{"compound": "GeSb2O7", "space_group": "P21212", "method": "r2SCAN+rVV10", "formation energy per atom [eV/atom]": -1.59}
{"compound": "LiAgZr2N2S2", "space_group": "Pm", "method": "DFT (r2SCAN)", "formation energy per atom [eV/atom]": -1.50}